PBE+D3 predicts that a (0 1 0) slab of potassium hydrogen sulfide (KHS) [P21/m, #11] (d_slab = 9.7 Å) has a valence band maximum below the vacuum level of 4.9 eV.
GGA-PBEsol predicts that a (0 0 1) slab of Cd2As3I [C2/c, #15] (d_slab = 11.7 Å) has an EA of 4.8 eV.